Simulation summary

We ran r2SCAN on V$_6$N$_2$O (P$\bar{3}$1m) and found that its formation energy is -1.11 eV per atom. When Al4SiC4 (P63mc) (-0.75% biaxial strain in the (0001) plane) is calculated with HSE06, the lattice constant a is 3.246 Å, the lattice constant c is 21.71 Å, the density is 3.085 g/cm³, the mean distance to the nearest neighbour is 1.930 Å, the shortest distance from C to its first shell of neighbours is 1.860 Å and the longest distance from C to its first shell of neighbours is 2.132 Å. Experiment gives unstrained Al4SiC4 (hexagonal, P63mc) a density of 3.03 g/cm³. Experiment gives unstrained Al4SiC4 (hexagonal, P63mc) a = 3.281, c = 21.67 Å (XRD). We ran HSE06 on AuCo$_4$Sc (F$\bar{4}$3m) and found that its formation energy is -0.34 eV per atom. We ran LDA on Li$_3$PS$_4$ (P$\bar{4}$3m) and found that its formation energy is -1.00 eV per atom. We ran G0W0+BSE on NaHBrI (Pm) and found that its binding energy of the lowest direct exciton is 0.637 eV, its energy of the lowest bright exciton is 5.501 eV and its refractive index at 589 nm with excitons is 1.828. When TiMgF$_6$ (R$\bar{3}$) is calculated with PET-MAD-S 1.6 (machine-learned potential) (remark: without LO-TO splitting), the highest zone-center phonon is 654 cm⁻¹. We ran HSE06+BSE on BeGeN2 (I-42d) and found that its refractive index at 589 nm with excitons is 2.292. When KHg2InSe4 (I222) is calculated with PET-MAD-S 1.6+D3(BJ) (machine-learned potential), the formation energy is -0.69 eV per atom. We ran BEEF-vdW on WNiSe$_4$ (P2/c) and found that its volume is 20.0 Å³ per atom. When bulk Janus 3R-MoSSe (at p = 4 GPa) is calculated with DD-RSH-CAM, the calculated smallest direct gap is 2.065 eV. When Nb2Pd (Fmmm) (+0.5% biaxial strain in the (100) plane) is calculated with PBEsol, the density of states within about 0.2 eV of the Fermi level is 0.716 states/eV per atom, the mean Fermi velocity is 5.075 10⁵ m/s, the energy relative to the unstrained cell is 0.406 meV/atom and the mean in-plane stress, positive in tension is 0.827 GPa. When Ta3ZrW2 (P4/mmm) (+2% uniaxial strain along [001]) is calculated with WC, the density of states within about 0.2 eV of the Fermi level is 0.974 states/eV per atom. We ran GW (G0W0@HSE06) on In5PAs4 (I-4) and found that its calculated smallest direct gap is 0.587 eV. When BaSn2S3 (I4/mmm) is calculated with mTASK, the onset of strong absorption (10 per μm) is 1.956 eV, the reflectance at 589 nm is 34.44 %, the refractive index at 589 nm is 3.718, the extinction coefficient at 589 nm is 0.651, the refractive index at 193 nm is 1.221 and the extinction coefficient at 193 nm is 1.293. We ran PBEsol on NiRuCa$_2$Ge$_2$ (P$\bar{4}$m2) and found that its bulk modulus is 67 GPa. When Sc$_2$SbTe (P4/mmm) is calculated with PET-OMat-S (machine-learned potential), the lowest optical phonon at the zone centre (negative if imaginary) is 44.41 cm⁻¹.